DFT results

Within WC, MgPdGa intermetallic (space group I4mm, tetragonal) (remark: doubtful: it includes the strain energy of another functional's geometry) is found to have a formation energy of -0.56 eV/atom.